r2SCAN gives hexagonal ordered Mg$_{0.75}$Zn$_{0.25}$ in P6$_3$/mmc a r2SCAN plasma frequency of 6.47 eV, a ρ(300 K) for 8 nm × 8 nm wire from r2SCAN of 20.1 μΩ-cm, a Ziman resistivity ρ$_e$-ph at T = 77 K (r²SCAN) of 1.12 μΩ-cm, a phonon-limited (1/ρ)(dρ/dT) at T = 300 K from r2SCAN of 0.364 % per K, a r2SCAN Drude scattering time τ at 300 K of 16.7 fs and a maximum-to-minimum directional resistivity ratio of 1.01.